CaKClBr2 (Cmcm)
functional: PBEsol
lowest zone-center optical phonon frequency (negative if imaginary): 39.04 cm-1